r2SCAN+rVV10 run on clean Ge(001)-(2×1) under +1.5% biaxial strain, reaction GeH4(g) → GeH3* + H* (dissociative adsorption) at the two atoms of one dimer (bare Ge and bare Ge), 2.64 nm² surface cell finished: Ge–Ge distance for the bond formed in the reaction, in the product = 2.42 Å, new H-Ge bond length in the product = 1.54 Å